First-principles data

[r2SCAN meta-GGA] Mg2GaCr3S8 [R-3m, no. 166]: first-neighbor distance r(Cr–S) = 2.42 angstrom, first-neighbor distance r(Mg–S) = 2.42 angstrom, first-neighbor distance r(Ga–S) = 2.46 angstrom
[r2SCAN meta-GGA] GaAl14Ge [Amm2, no. 38] (remark: metallic, and in good metals electrons carry most of the heat): B/G = 3.13, compressional wave velocity = 6.07 km s⁻¹, transverse wave speed c_T = 2.88 km s⁻¹, mean sound speed = 3.24 km s⁻¹, Debye temperature = 381 K, minimum lattice thermal conductivity = 1.0 W/m·K